When Ta2VCo (Fm-3m) is calculated with r2SCAN, the E_form is -0.07 eV/atom. When CaMnBr4 (Fdd2) is calculated with r²SCAN+U, the E_form is -1.75 eV/atom.